Calculated properties

1. F₆NiTi (Fm-3m, No. 225): PET-OMat-S (machine-learned potential) bulk modulus 89 GPa
2. cubic AlCs₃F₆, uniaxial [111] strain of +2%, laterally clamped: DFT-r2SCAN electron band mass 0.44 m_e